DFT results

| formula | symmetry | functional | result |
|---|---|---|---|
| Ca2MgSbAs | Cmc21 | r2SCAN+rVV10 | conduction-band density-of-states effective mass 0.54 m0; effective density of states in the conduction band at 300 K 9.9e+18 cm⁻³; ΔE to next CB 0.75 eV; hole effective mass 1.0 m0; density of states effective mass of holes 1.4 m0; hole effective density of states (Nv) at 300 K 4.1e+19 cm⁻³ |
| U2PaRb2Se6 | #12 | r2SCAN+rVV10 | conduction-band density-of-states effective mass 0.98 m0; effective density of states in the conduction band at 300 K 2.4e+19 cm⁻³; CB1–CB2 separation within the CBM spin channel 0.09 eV; separation between Ec↑ and Ec↓ 0.46 eV; hole effective mass 5.3 m0; density of states effective mass of holes 10 m0 |
| Li3PdIn2O6 | C2/m | r²SCAN | conduction-band density-of-states effective mass 3.0 m0; effective density of states in the conduction band at 300 K 1.3e+20 cm⁻³; CB1–CB2 separation within the CBM spin channel 0.42 eV; hole effective mass 5.9 m0; density of states effective mass of holes 5.5 m0; hole effective density of states (Nv) at 300 K 3.2e+20 cm⁻³ |
| La2EuB10O19 | C2 | r²SCAN | conduction-band density-of-states effective mass 34 m0; effective density of states in the conduction band at 300 K 5e+21 cm⁻³; CB1–CB2 separation within the CBM spin channel 0.01 eV; separation between Ec↑ and Ec↓ 0.03 eV; density of states effective mass of holes 37 m0; hole effective density of states (Nv) at 300 K 5.5e+21 cm⁻³ |
| double perovskite ReSr2LiO6 | #225 | r²SCAN | conduction-band density-of-states effective mass 2.6 m0; effective density of states in the conduction band at 300 K 1.1e+20 cm⁻³; ΔE to next CB 0.86 eV; hole effective mass 2.2 m0; density of states effective mass of holes 6.2 m0; hole effective density of states (Nv) at 300 K 3.9e+20 cm⁻³ |
| KVO2(SeO4)·3H2O | #4 | r²SCAN | conduction-band density-of-states effective mass 6.5 m0; effective density of states in the conduction band at 300 K 4.2e+20 cm⁻³; ΔE to next CB 0.00 eV; hole effective mass 48 m0; density of states effective mass of holes 23 m0; hole effective density of states (Nv) at 300 K 2.8e+21 cm⁻³ |
| BiSr4S2 | #63 | r2SCAN+rVV10 | conduction-band density-of-states effective mass 0.40 m0; effective density of states in the conduction band at 300 K 6.4e+18 cm⁻³; CB1–CB2 separation within the CBM spin channel 0.19 eV; hole effective mass 6.0 m0; density of states effective mass of holes 6.5 m0; hole effective density of states (Nv) at 300 K 4.2e+20 cm⁻³ |
| K2TaPN4 | I-4 | r²SCAN | conduction-band density-of-states effective mass 3.0 m0; effective density of states in the conduction band at 300 K 1.3e+20 cm⁻³; ΔE to next CB 0.50 eV; hole effective mass 1.1 m0; density of states effective mass of holes 2.1 m0; hole effective density of states (Nv) at 300 K 7.5e+19 cm⁻³ |
| SnTaV3O12 | R3c | r²SCAN | conduction-band density-of-states effective mass 5.7 m0; effective density of states in the conduction band at 300 K 3.4e+20 cm⁻³; ΔE to next CB 0.00 eV; hole effective mass 4.5 m0; density of states effective mass of holes 4.9 m0; hole effective density of states (Nv) at 300 K 2.7e+20 cm⁻³ |
| CsGdZnSe3 | Cmcm | r2SCAN+rVV10 | conduction-band density-of-states effective mass 4.6 m0; effective density of states in the conduction band at 300 K 2.5e+20 cm⁻³; CB1–CB2 separation within the CBM spin channel 0.00 eV; hole effective mass 0.76 m0; density of states effective mass of holes 1.3 m0; hole effective density of states (Nv) at 300 K 3.9e+19 cm⁻³ |
| Fr2NaGdF6 | Fm-3m | r²SCAN | conduction-band density-of-states effective mass 31 m0; effective density of states in the conduction band at 300 K 4.3e+21 cm⁻³; CB1–CB2 separation within the CBM spin channel 0.14 eV; separation between Ec↑ and Ec↓ 0.49 eV; hole effective mass 20 m0; density of states effective mass of holes 20 m0 |
| TiPaNaO5 | #15 | r²SCAN | conduction-band density-of-states effective mass 24 m0; effective density of states in the conduction band at 300 K 2.9e+21 cm⁻³; ΔE to next CB 0.00 eV; hole effective mass 2.4 m0; density of states effective mass of holes 6.1 m0; hole effective density of states (Nv) at 300 K 3.8e+20 cm⁻³ |
| MgAgKCl4 | #11 | r2SCAN+rVV10 | conduction-band density-of-states effective mass 0.46 m0; effective density of states in the conduction band at 300 K 7.7e+18 cm⁻³; ΔE to next CB 1.20 eV; hole effective mass 8.2 m0; density of states effective mass of holes 8.9 m0; hole effective density of states (Nv) at 300 K 6.6e+20 cm⁻³ |
| ThRb2I2Cl4 | #139 | r2SCAN+rVV10 | conduction-band density-of-states effective mass 7.7 m0; effective density of states in the conduction band at 300 K 5.3e+20 cm⁻³; ΔE to next CB 0.13 eV; hole effective mass 2.4 m0; density of states effective mass of holes 4.1 m0; hole effective density of states (Nv) at 300 K 2.1e+20 cm⁻³ |
| NaNiS2O8 | #147 | r2SCAN+U | conduction-band density-of-states effective mass 6.2 m0; effective density of states in the conduction band at 300 K 3.9e+20 cm⁻³; CB1–CB2 separation within the CBM spin channel 3.10 eV; hole effective mass 5.8 m0; density of states effective mass of holes 7.1 m0; hole effective density of states (Nv) at 300 K 4.7e+20 cm⁻³ |
| VRb2Br4Cl2 | #139 | r2SCAN+U+rVV10 | conduction-band density-of-states effective mass 3.9 m0; effective density of states in the conduction band at 300 K 1.9e+20 cm⁻³; CB1–CB2 separation within the CBM spin channel 0.04 eV; hole effective mass 1.3 m0; density of states effective mass of holes 2.2 m0; hole effective density of states (Nv) at 300 K 8.2e+19 cm⁻³ |